Calculated properties

When a surface Ir atom (bonded to 9 Ir, and to Ta of the adsorbate; level with the adsorbate-free surface's top heavy atom) beside intact adsorbed TaCl5 on bare Ir(111) (coverage 0.98 per nm²) is calculated with r2SCAN on r2SCAN+rVV10 geometries, the Bader charge on Ir in the ground state is -0.30 e and the Q_Bader of Ir (final state, incl. core-hole charge) is -0.43 e.
When a Ga atom (bonded to 4 O at 1.80 to 1.89 Å) in amorphous InGaZnO4 quenched at 3 K/ps (melt-quench model no. 1, without defects) is calculated with LAK on r2SCAN geometries (remark: such values missed their lab check; a learned potential made the glass), the quadrupole interaction constant C_Q of the ⁷¹Ga nucleus is -26.0 MHz.
When a β-Ga2O3 film (C2/m phase, (-201) orientation, free-standing, 6 cation layers) (Miller indices referred to a 12.2 × 3.0 × 5.8 Å cell, 2×1 surface cell, 4 H2O adsorbed per 45 Å² cell on each surface) is calculated with one-shot HSE06 on r2SCAN+rVV10 orbitals and geometries (remark: this method missed its lab check; some molecules are loosely bound and turn easily; sensitive to the arrangement of H; the k-mesh can miss a band edge), the mean bulk-based ionization potential (IP) of the top and bottom surfaces is 7.96 eV.
We ran r2SCAN+rVV10//rev-vdW-DF2 on the surface species SiH3OCH(CH2N(CH3)2)(CH3) on Si-terminated NiSi2(111) (remark: the same calculation in rev-vdW-DF2 missed its lab check on binding energies; some starts fell apart, so it may be short-lived) and found that its harmonic ΔG_ads at 200 °C, 10 Pa is 0.43 eV, its harmonic ΔG_ads at 300 °C, 10 Pa is 0.71 eV and its harmonic ΔG_ads at 400 °C, 10 Pa is 0.99 eV.
When the cyclo[CH(SiH3)CHCHCHCH](ad) → C5H5(ad) + SiH3(ad) step on the Si termination of hexagonal MoSi2(10-11) is calculated with optB88-vdW//rev-vdW-DF2 (remark: the same calculation in rev-vdW-DF2 missed its lab check; the surface itself rearranges), the activation energy (E_a) relative to the adsorbed reactant state is 1.51 eV and the saddle-point energy with respect to the gaseous reactant is 0.30 eV.
When a free-standing (111) film of 8 cation layers cut from polar orthorhombic (Pca21) Hf0.5Zr0.5O2 (polar axis c, Hf and Zr in alternate planes, with 1 × (F⁻ added on the positive face and O replaced by F on the negative face) per 45 Å² cell) is calculated with r2SCAN+rVV10 (remark: not checked against measurements), the surface energy per unit area (mean of both faces, relative to the crystal and free HF and H2O at 0 K) is 1.06 J/m², the energy above the monoclinic bulk (space group P21/c), with HF and H2O referenced to the free molecules at 0 K is 226.0 meV per cation, the relative energy of the parent bulk polymorph, referenced to bulk monoclinic P21/c is 38.7 meV per cation, the ΔE_rxn per surface charge pair for bare slab + HF → modified slab + H2O is -3.957 eV, the vacuum level step across the film (positive-polarization side minus negative-polarization side) is 0.71 eV and the Δ(E_vac − E_VBM) relative to the bare film (bulk VBM, mean of the two faces) is 0.11 eV.
When a Si dangling bond (backed by three O) with added SH near the interface of SiO2 on Si(001) (3.1 Å into the amorphous SiO2 from interface 1) is calculated with HSE06 (remark: one site in one model; the site was built around H, so may be tight; a lower structure may be missing; not checked against measurements), the passivation reaction energy (negative if exothermic) exchanging atoms with orthorhombic S8 and H2 molecules (Fermi level at mid-gap of Si) is -2.77 eV and the passivation reaction energy ΔE_r (products minus reactants, H2S source, 1/2 H2 by-product, E_F at mid-gap of Si) is -2.34 eV.
When the etch step (*Ge)SiF3 + H(g) → *Ge• + SiHF3(g) (H• breaking the last Si-Ge back bond, from the Si side; once the site has reacted with 2 F2) on Si0.5Ge0.5(100)-(2×1) with one F per dimer atom (initial bond lengths at one Si site: Si–F 1.56, 1.59, 1.59 Å, Si–Ge 2.36 Å, cell area 1.22 nm²) is calculated with r2SCAN+rVV10 (remark: this method missed its lab check on barriers; its electronic state is in doubt; no saddle was found; one random arrangement of the alloy; semilocal DFT tends to lower or remove radicals' barriers; the barrier from the intact adsorbed state is unknown), the overall energy barrier, desorption included (largest energy rise from any state to any later state) is 0.61 eV.
When the reaction [C6H6N]* + Hf(NMe2)4 → NMe2* + [C6H6N]Hf(NMe2)3 (Hf(NMe2)4 = tetrakis(dimethylamido)hafnium) at a full inhibitor layer of aniline (bound by aniline → C6H6N* + H*; 4.5 per nm²) on clean TiSi2(001) with the C54 structure (1.57 nm² supercell, gas pressure 10 Pa) is calculated with transition-state theory on r2SCAN+rVV10 (remark: not checked against measurements; a surface atom is drawn up, over an unknown barrier; an inhibitor lifts off the surface, over an unknown barrier; from a constrained structure, not a true saddle; the slab has a lower form; with estimated vibrations), the log10 of the forward prefactor in s⁻¹ at 250 °C, with the adsorbed state as the initial state is 8.1 and the lg(k/s⁻¹) for the reaction starting from the adsorbed state, 250 °C is -31.4.
When Ti(OiPr)4 adsorbed on Ru(0001), with a quarter layer of O in hcp hollows (2×2) (molecular adsorption, coverage 0.57 nm⁻²) is calculated with r2SCAN+rVV10, the d_min(O_ads-Ru_surf) is 2.10 Å, the d_min(Ti_ads-O_surf) is 2.02 Å, the d_min(H_ads-Ru_surf) is 1.93 Å, the maximum change in Ti–O bond length upon adsorption is 0.229 Å, the maximum change in C–H bond length upon adsorption is 0.061 Å and the maximum change in C–O bond length upon adsorption is -0.042 Å.
We ran HISS on a Si dangling bond (backed by two N and one O) near the interface of Si2N2O on Si(001) (3.5 Å into the amorphous Si2N2O from interface 1) (remark: one site in one model; shallow levels aren't counted) and found that its equilibrium charge state for any Fermi level position in the Si gap is 0.00 e.
We ran transition-state theory on PBE0-D3(BJ) on the gas-phase reaction SiMe2Cl2 + H2O → SiMe2Cl(OH) + HCl (remark: not checked against measurements; the barrier from the reactants' complex may be much higher) and found that its lg(k′/s⁻¹) at 200 °C and 100 Pa coreactant partial pressure, pseudo-first-order is -4.6, its lg(k′/s⁻¹) at 300 °C and 100 Pa coreactant partial pressure, pseudo-first-order is -3.4 and its lg(k′/s⁻¹) at 400 °C and 100 Pa coreactant partial pressure, pseudo-first-order is -2.5.
We ran r2SCAN ΔSCF on r2SCAN+rVV10 geometries on a Si atom (bonded to 3 H and Si) of intact adsorbed Si2H6 on hydroxylated m-HfO2(-111) with terminal and bridging OH coverages of 2.3 and 2.3 nm⁻² (θ = 0.76 nm⁻²) (remark: not checked against measurements) and found that its Si 2p3/2 binding energy minus that of Si bonded to 3 H and Si in gaseous Si2H6 is -1.86 eV, its ΔBE_initial-state(Si 2p3/2) vs. Si bonded to 3 H and Si in Si2H6(g) is -0.51 eV and its final-state contribution to the Si 2p3/2 core-level shift relative to Si bonded to 3 H and Si in gas-phase Si2H6 is -1.35 eV.
When the gas-phase ion-pair formation e⁻ + RhCp(C2H4)2 → Rh(C2H4)2⁺ + Cp⁻ + e⁻ is calculated with ωB97M-V//ωB97X-D3(BJ) (remark: not checked against measurements; a ground state's spin is unsure), the thermochemical threshold E_th(0 K) is 8.51 eV.
When the carbon–vacancy complex (C_As–V_As) in zinc-blende gallium arsenide (No. 216) (ground-state configuration in each charge state) is calculated with DD-r2SCAN (remark: the pair may not be bound), the (0/2-) CTL above the VBM is 1.09 eV, the shift per unit pressure of the (0/-2) defect level measured from the valence band edge, E_T − E_V is -42 meV/GPa and the pressure coefficient of E_C − ε(0/-2) is 156 meV/GPa.
We ran r²SCAN on arsenic on the zinc site in sphalerite zinc selenide and found that its d_min(As–Zn), q = -1 is 2.46 Å and its As off-site displacement, q = -1 is 0.90 Å.